Simulation summary

half-Heusler titanium cobalt antimonide [F-43m], biaxial ε∥ = +1.6%, (001) plane; GW (G₀W₀@PBE); calculated smallest direct gap: 2.006 eV
CaYSeS [R3m], +1.2% shear strain between [0001] and [1-100]; r²SCAN; mean distance to the nearest neighbour: 2.809 Å; shortest distance from Se to its first shell of neighbours: 2.874 Å; longest distance from Se to its first shell of neighbours: 2.936 Å
trigonal ZrSrSO6 [P312]; r²SCAN; energy of formation: -2.33 eV per atom
anticotunnite dilithium oxide; LC-ωPBE; calculated smallest direct gap: 13.23 eV